Calculated properties

Compound & Theory & Remark & Forward barrier from the local minimum just before the transition state [eV] & Reverse barrier from the local minimum just after the transition state [eV] \\
\hline
reaction CH3NC(CH2)NCH3* → CH3NC(CH2)NCH2* + H* on MnP-type RhSi(011) & non-spin-polarized r2SCAN+rVV10//rev-vdW-DF2 & the same calculation in rev-vdW-DF2 missed its lab check; these minima needn't be the lowest & 1.017 & 0.177 \\
reaction CHNH2* → CHNH* + H* on β-Mo2N(001) & non-spin-polarized r2SCAN+rVV10//rev-vdW-DF2 in VASP & the same calculation in rev-vdW-DF2 missed its lab check; these minima needn't be the lowest & 0.799 & 1.337 \\
reaction CNH* → NH* + C* on Al3Sc(111) & non-spin-polarized r2SCAN+rVV10//rev-vdW-DF2 & the same calculation in rev-vdW-DF2 missed its lab check; these minima needn't be the lowest & 0.283 & 1.135 \\
surface reaction cyclo[CH2CH2CH2CH2CH2CH2](ads) → cyclo[CH2CH2CH2CH2CH2CH](ads) + H(ads) on Mo(110) & non-spin-polarized r2SCAN+rVV10//rev-vdW-DF2 & the same calculation in rev-vdW-DF2 missed its lab check; these minima needn't be the lowest & 0.695 & 1.069 \\
Al(C2H5)(CH3O)* dissociation into Al(CH3O)* and C2H5* on the Al3Ta(110) surface & non-spin-polarized r2SCAN+rVV10//rev-vdW-DF2 in VASP & the same calculation in rev-vdW-DF2 missed its lab check; these minima needn't be the lowest & 1.040 & 0.118 \\
the reaction cyclo[CH(O)CH2CH2CHCHCH2CH2CH]* → cyclo[C(O)CH2CH2CHCHCH2CH2CH]* + H* on Cu(111) & non-spin-polarized r2SCAN+rVV10//rev-vdW-DF2 in VASP & the same calculation in rev-vdW-DF2 missed its lab check; these minima needn't be the lowest & 0.405 & 0.842 \\
TaBr5* → TaBr4* + Br* on TaSi2(10-12) & non-spin-polarized r2SCAN+rVV10//rev-vdW-DF2 & the same calculation in rev-vdW-DF2 missed its lab check; these minima needn't be the lowest & 0.017 & 0.138 \\
the reaction SiH3Cl* → SiH2Cl* + H* on tetragonal WSi2(112) & non-spin-polarized r2SCAN+rVV10//rev-vdW-DF2 in VASP & the same calculation in rev-vdW-DF2 missed its lab check; these minima needn't be the lowest & 0.256 & 0.821 \\
the reaction RhO(EtCp)* → Rh(EtCp)* + O* on Rh(211) & non-spin-polarized r2SCAN+rVV10//rev-vdW-DF2 & the same calculation in rev-vdW-DF2 missed its lab check; these minima needn't be the lowest & 0.080 & 0.141 \\
CH2OH* dissociation into CH2* and OH* on the IrAl(110) surface & non-spin-polarized r2SCAN+rVV10//rev-vdW-DF2 & the same calculation in rev-vdW-DF2 missed its lab check; these minima needn't be the lowest & 0.401 & 0.484 \\
SiFN(CH3)2* dissociation into N(CH3)2* and SiF* on the IrSi(011) surface & non-spin-polarized r2SCAN+rVV10//rev-vdW-DF2 in VASP & the same calculation in rev-vdW-DF2 missed its lab check; these minima needn't be the lowest & 0.507 & 0.221 \\
CCHCHCC* dissociation into CCHCHC* and C* on Ru(0001) & non-spin-polarized r2SCAN+rVV10//rev-vdW-DF2 in VASP & the same calculation in rev-vdW-DF2 missed its lab check; these minima needn't be the lowest & 0.868 & 1.574 \\
CH2CHCHC* → CHCHCHC* + H* on NbSi2(10-12) & non-spin-polarized r2SCAN+rVV10//rev-vdW-DF2 in VASP & the same calculation in rev-vdW-DF2 missed its lab check; these minima needn't be the lowest & 0.698 & 0.972 \\
the reaction SiH2Br* → SiH2* + Br* on tetragonal MoSi2(112) & non-spin-polarized r2SCAN+rVV10//rev-vdW-DF2 in VASP & the same calculation in rev-vdW-DF2 missed its lab check; these minima needn't be the lowest & 0.524 & 0.878 \\
reaction N2* → 2 N* on C54-TiSi2(131) & non-spin-polarized r2SCAN+rVV10//rev-vdW-DF2 in VASP & the same calculation in rev-vdW-DF2 missed its lab check; these minima needn't be the lowest & 0.469 & 1.745 \\
the reaction CH3CHCHCH2* → CH2CHCHCH2* + H* on Ir(111) & non-spin-polarized r2SCAN+rVV10//rev-vdW-DF2 & the same calculation in rev-vdW-DF2 missed its lab check; these minima needn't be the lowest & 0.345 & 0.591 \\